MnV3Cl8 in P-3m1, temperature: 300, mass of: V, mass: 20.0 | Boltzmann equation in r²SCAN+U+rVV10, with V's mass set to 20 (remark: without scattering by spins) | mean lattice thermal conductivity at 300 K by the Boltzmann equation in r2SCAN+U, with one element's mass changed 10.58 W/(m K) | lattice thermal conductivity in its best direction at 300 K by the Boltzmann equation in r2SCAN+U, with one element's mass changed 15.57 W/(m K) | lattice thermal conductivity in its worst direction at 300 K by the Boltzmann equation in r2SCAN+U, with one element's mass changed 0.62 W/(m K) | ratio of the best direction's lattice thermal conductivity to the worst's at 300 K by the Boltzmann equation in r2SCAN+U, with one element's mass changed 25.29 | mean lattice thermal conductivity with one isotope of each element at 300 K by the Boltzmann equation in r2SCAN+U, with one element's mass changed 11.02 W/(m K) | lattice thermal conductivity along a at 300 K by the Boltzmann equation in r2SCAN+U, with one element's mass changed 15.57 W/(m K)
potassium cuprate(III) in Cmcm, temperature: 300, mass of: K, mass: 14.0 | Boltzmann equation in r²SCAN+U, with K's mass set to 14 | mean lattice thermal conductivity at 300 K by the Boltzmann equation in r2SCAN+U, with one element's mass changed 7.59 W/(m K) | lattice thermal conductivity in its best direction at 300 K by the Boltzmann equation in r2SCAN+U, with one element's mass changed 16.47 W/(m K) | lattice thermal conductivity in its worst direction at 300 K by the Boltzmann equation in r2SCAN+U, with one element's mass changed 2.46 W/(m K) | ratio of the best direction's lattice thermal conductivity to the worst's at 300 K by the Boltzmann equation in r2SCAN+U, with one element's mass changed 6.69 | mean lattice thermal conductivity with one isotope of each element at 300 K by the Boltzmann equation in r2SCAN+U, with one element's mass changed 7.65 W/(m K) | mean width of the phonons, as a share of their frequency, at 300 K by the Boltzmann equation in r2SCAN+U, with one element's mass changed 2.59 %